{"compound": "hexagonal gallium nitride", "system": "Mn(Ga)–F(i) pair, charge -1, spin 2, about Cs symmetry, nucleus: Ga with 4 N at 1.96 to 2.01 Å and 1 F at 2.04 Å, 3.15 Å from the atom with the most spin, mean of 2 alike", "method": "hybrid DFT (HSE06)", "remark": "the isotropic part lacks core polarization", "⁶⁹Ga isotropic hyperfine coupling [MHz]": 5.02, "axial hyperfine coupling constant b of ⁶⁹Ga (with A∥ = a + 2b) [MHz]": 0.94}